PBE0-D3(BJ)//ωB97X-D3(BJ) gives the gas-phase dissociative electron attachment e⁻ + TeCl(OSiMe3) → TeCl + OSiMe3⁻ (remark: not checked against measurements) a thermochemical threshold energy at 0 K of 0.00 eV.
r2SCAN+rVV10 predicts that a shorted capacitor of polar (Pca21) Hf0.5Zr0.5O2 (001) between Mo(110) electrodes (8 cation planes thick, ordered alloy, bcc Mo strained to fit the film, single domain, polarization counted from cubic fluorite, with Sn in place of all the outermost cations at its top interface, polarized toward the top interface) (remark: not checked against measurements; an interface reacted) has a shift of the top interface's electron barrier from the stoichiometric interface's of 0.19 eV.
optB88-vdW//rev-vdW-DF2 predicts that the reaction WO2Cl2* + Si* → WO2Cl* + SiCl* on Si-terminated tetragonal WSi2(112) precovered with 12.9 O per nm² (surface cell area 1.24 nm²) (remark: the same calculation in rev-vdW-DF2 missed its lab check on clean surfaces' barriers; the barrier may be far too high, as the path may not begin at the reactant's lowest pose; the surface itself rearranges; the layer rearranges into a higher form than its reference, and a lower one may exist; may include a further rebuilding of the surface; only an estimate, as no saddle converged; it binds differently on the clean surface) has an energy of the transition state less that on the clean surface, both relative to the gas of 6.00 eV.
harmonic transition-state theory on optB88-vdW//rev-vdW-DF2 gives the Si₃H₈* + F* → SiH₃SiH₂SiH₂* + HF* step on the Si-terminated ZrSi₂ (021) surface (cell axes ordered c < a < b) (remark: the same calculation in rev-vdW-DF2 missed its lab check on barriers; the path may rise further; a lower path, on which other bonds change too, may exist; only an estimate, as no saddle converged) a log10 of the backward rate constant in s⁻¹ (300 °C, per site at unit coverages) of 8.4.